Computed values

compound & case & method & remark & result \\
\hline
TiCpCl2 adsorbed on Al-terminated Al3Ti(110) & - & rev-vdW-DF2 & - & nearest-neighbour distance from adsorbate Ti to surface Ti 3.00 Å; shortest adsorbate-to-substrate Ti–Al bond distance 3.01 Å; shortest adsorbate-to-substrate Cl–Al bond distance 2.31 Å; maximum Ti-C bond length within the adsorbate 2.42 Å; maximum C-C bond length within the adsorbate 1.42 Å; internal Ti-Cl bond length of the adsorbate 2.52 Å \\
adsorbed TiI2 on Si/Ti-terminated Ti5Si3(0001) & - & rev-vdW-DF2 & some starts fell apart, so it may be short-lived & nearest-neighbour distance from adsorbate Ti to surface Ti 2.59 Å; shortest adsorbate-to-substrate Ti–Si bond distance 2.63 Å; shortest adsorbate-to-substrate I–Ti bond distance 2.82 Å; maximum Ti-I bond length within the adsorbate 2.81 Å \\
Ti(CH3CH(CH3)O)(CH3C(CH3)O) adsorbed on Al-terminated γ-TiAl(110) & - & rev-vdW-DF2 & - & nearest-neighbour distance from adsorbate Ti to surface Ti 2.57 Å; shortest adsorbate-to-substrate Ti–Al bond distance 2.72 Å; shortest adsorbate-to-substrate O–Al bond distance 1.89 Å; shortest adsorbate-to-substrate C–Al bond distance 2.31 Å; maximum C-C bond length within the adsorbate 1.53 Å; internal Ti-O bond length of the adsorbate 1.99 Å \\
TiI4 adsorbed on the Ti-precovered Si-terminated C54-TiSi2(111) surface (17.6 Ti/nm²) & slab cell with a surface area of 1.36 nm² & rev-vdW-DF2 & an adsorbed state may be short-lived; it may split as it lands & nearest-neighbour distance from adsorbate Ti to surface Ti 2.69 Å; shortest adsorbate-to-substrate I–Ti bond distance 2.73 Å; maximum Ti-I bond length within the adsorbate 3.02 Å \\